Simulation summary

When Li2CuO2 (Immm) is calculated with r²SCAN+U+rVV10, the theoretical band gap is 1.88 eV.
We ran DFT-r2SCAN on monoclinic RuHfLa$_{2}$O$_{6}$ (P2$_{1}$/c, No. 14) and found that its G-modulus is 58 GPa and its Young's modulus is 157 GPa.
We ran DFT-r2SCAN on rhombohedral In$_{14}$Cd$_{9}$GeS$_{32}$ (R3m, No. 160) and found that its total magnetic moment per atom is 0.00 μ_B/atom.
When monoclinic VO(AsO$_{4}$)·2H$_{2}$O (Pc, No. 7) is calculated with r²SCAN+D4, the total magnetic moment per atom is 0.00 μ_B/atom.
When ScVO3 (Pnma) is calculated with DFT-HSE06, the theoretical smallest valence-to-conduction band separation at the same k-point is 2.73 eV.
We ran r²SCAN+rVV10 on orthorhombic Ta$_{2}$ZrC$_{3}$ (Immm, No. 71) and found that its total magnetic moment per atom is 0.00 μ_B/atom.
When orthorhombic GaPtKSe$_{4}$ (Pnma, No. 62) is calculated with r²SCAN+rVV10, the G-modulus is 16 GPa and the Young's modulus is 42 GPa.
We ran HSEsol on monoclinic Bi$_{6}$Ba$_{6}$ICl$_{29}$ (C2, No. 5) and found that its theoretical band gap is 3.04 eV.
We ran r²SCAN, against HSE06's band edges on nitrogen-site carbon in monoclinic ZrCd$_{2}$SiN$_{4}$ (Pc, No. 7) and found that its donor ionization energy is 1.84 eV, its energy of the defect's acceptor level (E$_{VBM}$ = 0) is 1.15 eV, its deepest defect transition level, from the nearer of the VBM and CBM is 1.15 eV, its peak position of the acceptor luminescence band is 0.80 eV and its classical energy barrier to non-radiative capture at the defect is 0.36 eV.
We ran DFT-HSE06 on orthorhombic Lu$_{2}$GeO$_{5}$ (Pnnm, No. 58) and found that its total magnetic moment per atom is 0.00 μ_B/atom.
When a (001)-oriented surface of orthorhombic ordered RbCdBr$_{0.5}$Cl$_{2.5}$ (Pmc2$_{1}$, No. 26) is calculated with r²SCAN+rVV10, the surface energy σ is 0.32 J m⁻².
We ran DFT-PBEsol on tetragonal Co$_{3}$Fe$_{3}$B$_{2}$Sb (P4$_{2}$/mcm, No. 132) and found that its atomic volume is 11.1 Å^3/atom.
We ran r²SCAN+rVV10 on orthorhombic AlKTe$_{2}$ (Fdd2, No. 43) and found that its total magnetic moment per atom is 0.00 μ_B/atom.
We ran DFT-r2SCAN on rhombohedral Al$_{6}$Ba$_{4}$O$_{13}$ (R32, No. 155) and found that its flatness of the Wulff polyhedron is 1.86 and its nanoparticle formation energy (size 5 nm) is -3.147 eV per atom.
We ran DFT-r2SCAN on tetragonal Ca$_{7}$LiTe$_{8}$F$_{48}$ (I4mm, No. 107) (remark: the magnetic order is undecided) and found that its total magnetic moment per atom is 0.02 μ_B/atom.
When Ti2IrAg2 (I4/mmm) is calculated with DFT-r2SCAN, the largest atom-resolved magnetic moment is 0.59 Bohr magnetons, the magnetization is 0.00 T, the magnitude of the spin polarisation of the Fermi-level density of states is 0.00 % and the energy of the lowest non-ferromagnetic order relative to the ferromagnetic state is -20 meV per magnetic atom.
We ran r²SCAN+rVV10 on Bi3O2Se3 (I4/mmm) and found that its E$_{exf}$ is 34.0 meV/Å², its isolated-layer ionization energy IE (work function if metallic) is 5.04 eV, its total magnetic moment per area of an isolated single layer is 0 μB per nm², its theoretical difference between the minimum direct gap and the fundamental band gap of the freestanding monolayer is 0.23 eV and its theoretical ΔE$_{g}$ (free-standing 1L − bulk) is 0.16 eV.
We ran DFT-r2SCAN on a (110)-oriented surface of tetragonal Al$_{2}$BeGeAs$_{4}$ (I$\bar{4}$2m, No. 121) and found that its surface energy σ is 0.87 J m⁻².
When triclinic Be$_{3}$Zn$_{22}$S$_{24}$ (P1, No. 1) is calculated with DFT-r2SCAN, the signed distance to the hull of all other phases (positive above) is 50 meV per atom.
When tetragonal Cu$_{4}$Rh$_{2}$Rb$_{2}$P$_{5}$ (I4/mmm, No. 139) is calculated with DFT-r2SCAN, the G-modulus is 33 GPa and the Young's modulus is 83 GPa.
We ran DFT-r2SCAN on Rb2Zn2ThSeS4 (C2/m) and found that its heat of formation is -1.49 eV per atom.
We ran DFT-r2SCAN on the (100) surface of PdInSn (F-43m) and found that its surface energy σ is 0.94 J m⁻².
We ran r²SCAN+rVV10 on the (010) surface of C3S2 (Cmce) and found that its surface energy σ is 0.13 J m⁻².
When cubic Bi$_{6}$Sr$_{4}$O$_{19}$ (I23, No. 197) is calculated with DFT-r2SCAN, the total magnetic moment per atom is 0.00 μ_B/atom.
We ran DFT-HSE06 on rhombohedral Nb$_{5}$Ta$_{6}$Au$_{3}$CaO$_{30}$ (R3, No. 146) and found that its theoretical band gap is 2.06 eV.
We ran r²SCAN+rVV10 on monoclinic SrP$_{3}$ (C2/m, No. 12) and found that its total magnetic moment per atom is 0.00 μ_B/atom.
When trigonal BiY$_{2}$RbTe$_{2}$ (P$\bar{3}$m1, No. 164) is calculated with r²SCAN+rVV10, the total magnetic moment per atom is 0.00 μ_B/atom.
We ran DFT-r2SCAN on Ti3H5O (P-3m1) and found that its heat of formation is -0.97 eV per atom.
We ran DFT-r2SCAN on hexagonal Ru$_{3}$Mo (P6$_{3}$/mmc, No. 194) and found that its heat of formation is -0.05 eV per atom.
When tetragonal Pt$_{2}$Pd$_{2}$Ni (P4/mmm, No. 123) is calculated with DFT-r2SCAN, the total magnetic moment per atom is 0.50 μ_B/atom.
We ran r²SCAN+rVV10 on trigonal Zn$_{2}$Ca$_{4}$As$_{2}$Te$_{3}$ (P$\bar{3}$m1, No. 164) and found that its mass density is 4.69 g cm⁻³, its signed distance to the hull of all other phases (positive above) is 29 meV per atom and its cohesive energy E$_{c}$ is 3.74 eV per atom.
When a (101)-oriented surface of orthorhombic Pd$_{7}$Mn$_{6}$Ge$_{5}$ (Imm2, No. 44) (slab: large) is calculated with RPBE, the adsorption energy of atomic oxygen at the GGA-RPBE level is 0.56 eV.